Task: estimate the DFT (PBEsol) result for AgSr₂LaSe₄ (space group P2/m, no. 10) (remark: doubtful).
Answer: mean electronic relative permittivity 7.030 and long-wavelength refractive index (mean over directions) 2.651